Computed values

a zero-bias MIM junction of FE HfO2(001) (Pca2_1) with W(110) on both sides (8 cation planes thick, bcc W strained to fit the film, abrupt single-domain model, polarization counted from cubic fluorite, with 1/2 O added and 1/2 H added for each outermost cation at its top interface, polarized away from the top interface) was studied in PBEsol on r²SCAN+rVV10 geometries (remark: not checked against measurements; includes any change in the interface's reconstruction), where its interface hydroxylation energy vs. O2 and H2 at 0 K, without corrections equals -4.43 eV per OH added.